Simulation summary

Within HSE06, rhombohedral Hf1 O6 Pb2 Ti1 in #146 is found to have a formation energy from the elements of -2.47 eV atom⁻¹.